## PtNi2CuAl6 (P3m1)
PET-OMat-S (machine-learned potential) results
heat of formation: -0.61 eV per atom